Simulation summary

| Crystal | Case | Method | Remark | Result |
|---|---|---|---|---|
| Me-amd adsorbed on Ni/Si-terminated NiSi(111) | Me-amd: N,N'-dimethylacetamidinate | rev-vdW-DF2 | - | shortest bond from adsorbate N to surface Si 1.84 Å; longest C-N bond length within the adsorbate 1.47 Å; C-C bond length within the adsorbate 1.51 Å |
| NH2 on Si(111) whose top Si atoms each carry one Cl | coverage 0.87 per nm², intact | r2SCAN+rVV10 | distant slab atoms move, so it may depend on the cell's size; at best metastable, as a reacted form is lower in r2SCAN+rVV10 | shortest bond from adsorbate N to surface Si 1.78 Å; shortest hydrogen bond (N-H···Cl, from the adsorbate's H to the acceptor) 2.32 Å; largest change in N-H bond length on adsorption 0.002 Å |
| NH adsorbed on the silicon-terminated (112) face of tetragonal MoSi2 already carrying 16.9 silicon adatoms per square nanometer | 1.24 nm² cell | rev-vdW-DF2 | the surface itself rearranges; the layer rearranges into a lower form than its reference | shortest bond from adsorbate N to surface Si 1.77 Å; N-H bond length within the adsorbate 1.02 Å |
| N(CH3)2* on Co/Si-terminated CoSi(100) | - | rev-vdW-DF2 | - | shortest bond from adsorbate N to surface Si 1.85 Å; shortest bond from adsorbate N to surface Co 2.08 Å; C-H bond length within the adsorbate 1.10 Å; longest C-N bond length within the adsorbate 1.48 Å |
| SiClN(CH3)2 on Si-terminated NiSi2(111) | - | rev-vdW-DF2 | - | shortest bond from adsorbate N to surface Si 2.00 Å; shortest bond from adsorbate Si to surface Si 2.40 Å; shortest bond from adsorbate Si to surface Ni 2.45 Å; C-N bond length within the adsorbate 1.49 Å; N-Si bond length within the adsorbate 1.90 Å; Si-Cl bond length within the adsorbate 2.12 Å |
| 1,2,4-triazole adsorbed on amorphous SiO2 with 4.1 F per nm² | coverage 0.69 per nm², intact | r2SCAN+rVV10 | one small patch, and a learned potential made the glass; the surface is metastable, as it has a lower form | shortest bond from adsorbate N to surface Si 2.03 Å; largest change in C-N bond length on adsorption -0.015 Å; largest change in C-H bond length on adsorption -0.003 Å; largest change in N-N bond length on adsorption 0.003 Å |
| Ti(NMe2)4 adsorbed on bare CoSi2(111), ending in a Si-Co-Si trilayer | coverage 0.91 per nm², intact | rev-vdW-DF2 | - | shortest bond from adsorbate N to surface Si 1.87 Å |
| CH3NH adsorbed on Si-terminated C54-TiSi2(111) | - | rev-vdW-DF2 | - | shortest bond from adsorbate N to surface Si 1.80 Å; shortest bond from adsorbate N to surface Ti 2.31 Å; C-H bond length within the adsorbate 1.10 Å; C-N bond length within the adsorbate 1.48 Å; N-H bond length within the adsorbate 1.02 Å |
| CH3C(CH3)N adsorbed on Si-terminated TaSi2(10-12) | - | rev-vdW-DF2 | - | shortest bond from adsorbate N to surface Si 1.79 Å; shortest bond from adsorbate N to surface Ta 2.20 Å; C-C bond length within the adsorbate 1.50 Å; C-N bond length within the adsorbate 1.29 Å |
| Sn(NMe2)4 adsorbed on bare Si0.5Ge0.5(100), with buckled dimers (p(2×2)) | coverage 0.82 per nm², intact | r2SCAN+rVV10 | one random arrangement of the alloy; at best metastable, as a reacted form is lower in r2SCAN+rVV10 | shortest bond from adsorbate N to surface Si 1.95 Å; largest change in Sn-N bond length on adsorption 0.243 Å; largest change in C-N bond length on adsorption 0.047 Å; largest change in C-H bond length on adsorption -0.011 Å |
| SiF2N(CH3)2 adsorbed on Si-terminated IrSi(011) (axes b < a < c) | - | rev-vdW-DF2 | - | shortest bond from adsorbate N to surface Si 1.94 Å; shortest bond from adsorbate Si to surface Ir 2.28 Å; shortest bond from adsorbate Si to surface Si 2.74 Å; C-N bond length within the adsorbate 1.49 Å; N-Si bond length within the adsorbate 1.89 Å; Si-F bond length within the adsorbate 1.61 Å |